According to AM05+U, CdZn2S3 in R3m has a cell volume per atom of 20.9 A^3/atom.
According to r2SCAN meta-GGA, AsBa₂Ge₂PRh₄ in #38 has a cell volume per atom of 21.3 A^3/atom.
At the GFN1-xTB (tight binding) level, GeSi₂ in #141 (at 1 GPa) shows a cell volume per atom of 22.5 A^3/atom.
According to DFT-LDA, Al₄GaIn₃La₂ in #38 has a cell volume per atom of 22.2 A^3/atom.
According to r2SCAN meta-GGA, CuPtZr₆ in #200 has a cell volume per atom of 20.1 A^3/atom.
According to r2SCAN meta-GGA, Cs₂F₅Zn in #123 has a cell volume per atom of 21.3 A^3/atom.
According to rVV10, HfI₆Ru in #162 (+0.75% biaxial strain in the (0001) plane) has a cell volume per atom of 36.2 A^3/atom.
At the HISS level, InO₄Rh in #14 shows a cell volume per atom of 11.3 A^3/atom.
At the MACE-MPA-0 (machine-learned potential) level, GeHfNZr in #187 shows a cell volume per atom of 15.6 A^3/atom.
At the MS-B86bl level, Al₃Pt in #194 shows a cell volume per atom of 16.0 A^3/atom.
According to WC, AgBa₂NZn in #123 has a cell volume per atom of 25.0 A^3/atom.
At the optB88-vdW level, AuO₂Rh in #166 shows a cell volume per atom of 13.1 A^3/atom.